Computed values

simple cubic germanium, neutral B_{i}, 32-atom host supercell, chemical potentials taken from the elemental phases / LDA / defect formation energy: 1.9 eV
SnGe3 (P3m1), neutral H interstitial, 36-atom cell, Ge-rich / GGA-PBEsol / defect formation energy: 1.0 eV